First-principles data

- As2 Cs1 Zn2 (#139): r2SCAN electrical resistivity due to phonon scattering at 300 K along the least resistive direction 21.80 μΩ cm, resistivity anisotropy ρ_max/ρ_min 17.34, electrical resistivity due to phonon scattering at 77 K, calculated with Ziman's formula and the r2SCAN functional 6.28 μΩ cm, temperature coefficient of the phonon-limited resistivity at 300 K in r2SCAN 0.348 % per K, Drude momentum relaxation time at T = 300 K calculated with r²SCAN 12.2 fs, plasma energy ħω_p (r2SCAN) 3.55 eV
- Cu3 Li4 (#191): r2SCAN volume per atom 14.2 Å³ per atom
- B1 Li3 O1 (#166): r2SCAN ΔHf -1.17 eV per atom
- Al1 Li1 O2 (#115): DD-RSH-CAM calculated band gap Eg 9.07 eV